Calculated properties

With DFT-r2SCAN, we obtain for ordered Cs₄NBr₀.₅Cl₀.₅ [F4̄3m] (remark: doubtful: the cell and its end members may not have kept one structure) an enthalpy of mixing ΔH_mix from the P4̄3m end members Cs₄NBr and Cs₄NCl of 1.731 meV per atom.